Simulation summary

transition-state theory on r2SCAN+rVV10 run on SiO2(101) surface (α-cristobalite) bearing 4.9 OH/nm² as single silanols, reaction O-SiHMe(OEt)* + O3 → O-SiMe(OEt)(OOOH)* (oxidant's insertion; following O-H* + SiHMe(OEt)2 → O-SiHMe(OEt)* + EtOH; the grafted Si is bonded to one O of the surface), lateral cell area of 1.63 nm² (remark: not checked against measurements; one determinant describes ozone poorly) finished: common logarithm of the rate constant in s⁻¹ for the adsorbed reactant to cross the barrier at 300 °C = 9.8, common logarithm of the rate constant in s⁻¹ for the adsorbed reactant to cross the barrier at 400 °C = 10.1